Calculated properties

low quartz (SiO2) (uniaxially strained by +3% along [1-100], zero transverse strain) was studied in GGA-PBEsol, where its strain energy equals 2.185 meV/atom and its uniaxial tensile stress (negative in compression) equals 2.316 GPa.